Calculated properties

r2SCAN meta-GGA predicts that Pb3GeTeSSe2 [C2/m] has a mean distance from the Ge site to its 6 nearest neighbours of 2.912 Å.